Calculated properties

collision-limit rate theory on PW6B95-D3(BJ)//ωB97X-D3(BJ) run on reaction of RhCl(PF3)2 with CH3OH to form Rh(CH3O)(PF3)2 and HCl in the gas phase (remark: the same calculation in ωB97M-V missed its lab check on rates; no saddle was found, and the real rate may be far lower) finished: decadic logarithm of an upper limit on the reaction rate constant in cm³ per molecule per second at 100 °C in the high-pressure limit = -19.9, decadic logarithm of an upper limit on the reaction rate constant in cm³ per molecule per second at 200 °C in the high-pressure limit = -17.9, decadic logarithm of an upper limit on the reaction rate constant in cm³ per molecule per second at 300 °C in the high-pressure limit = -16.7, decadic logarithm of an upper limit on the reaction rate constant in cm³ per molecule per second at 400 °C in the high-pressure limit = -15.7
collision-limit rate theory on PW6B95-D3(BJ)//ωB97X-D3(BJ) run on the gas-phase ligand exchange NbF5 + AlCl3 → NbClF4 + AlCl2F (remark: not checked against measurements; no saddle was found, and the real rate may be far lower; the pair may be trapped as a complex) finished: decadic logarithm of an upper limit on the reaction rate constant in cm³ per molecule per second at 100 °C in the high-pressure limit = -9.7, decadic logarithm of an upper limit on the reaction rate constant in cm³ per molecule per second at 200 °C in the high-pressure limit = -9.6, decadic logarithm of an upper limit on the reaction rate constant in cm³ per molecule per second at 300 °C in the high-pressure limit = -9.6, decadic logarithm of an upper limit on the reaction rate constant in cm³ per molecule per second at 400 °C in the high-pressure limit = -9.6
collision-limit rate theory on r2SCAN-D4//ωB97X-D3(BJ) run on gas-phase oxidative addition CoCp(CO) + HCl → CoHCpCl(CO) (remark: the same calculation in ωB97M-V missed its lab check on rates; no saddle was found, and the real rate may be far lower; a species has a lower, rearranged form; one step's saddle wasn't found in DFT; needs a change of spin, so may be far slower; may be far slower at low pressure) finished: decadic logarithm of an upper limit on the high-pressure rate constant k∞ (cm³ molecule⁻¹ s⁻¹) on the singlet potential energy surface at 100 °C = -9.4, decadic logarithm of an upper limit on the high-pressure rate constant k∞ (cm³ molecule⁻¹ s⁻¹) on the singlet potential energy surface at 200 °C = -9.3, decadic logarithm of an upper limit on the high-pressure rate constant k∞ (cm³ molecule⁻¹ s⁻¹) on the singlet potential energy surface at 300 °C = -9.3, decadic logarithm of an upper limit on the high-pressure rate constant k∞ (cm³ molecule⁻¹ s⁻¹) on the singlet potential energy surface at 400 °C = -9.3
collision-limit rate theory on CCSD(T)//ωB97X-D3(BJ) run on bimolecular gas-phase insertion step SiCl2 + Al(CH3)2Cl → Al(SiCl3)(CH3)2 (remark: the same calculation in ωB97M-V missed its lab check on rates; no saddle was found, and the real rate may be far lower; may be far slower at low pressure) finished: decadic logarithm of an upper limit on the reaction rate constant in cm³ per molecule per second at 100 °C in the high-pressure limit = -9.5, decadic logarithm of an upper limit on the reaction rate constant in cm³ per molecule per second at 200 °C in the high-pressure limit = -9.4, decadic logarithm of an upper limit on the reaction rate constant in cm³ per molecule per second at 300 °C in the high-pressure limit = -9.5, decadic logarithm of an upper limit on the reaction rate constant in cm³ per molecule per second at 400 °C in the high-pressure limit = -9.7